Simulation summary

| formula | functional | remark | energy barrier for the surface reaction from the adsorbed initial state [eV] | E_TS − E(gas-phase reactant) [eV] |
|---|---|---|---|---|
| C2H6(ads) → C2H5(ads) + H(ads) on Si-terminated PtSi(011) (axes b < a < c) | r2SCAN+rVV10//rev-vdW-DF2 | the same calculation in rev-vdW-DF2 missed its lab check | 1.04 | 0.78 |
| bond-breaking step that turns adsorbed CH3C(CH2)OH into adsorbed CH3C(CH)OH plus hydrogen adatom on Al/Co-terminated CoAl(110) | r2SCAN+rVV10//rev-vdW-DF2 | the same calculation in rev-vdW-DF2 missed its lab check; the slab's lower magnetic state isn't used | 0.23 | -1.65 |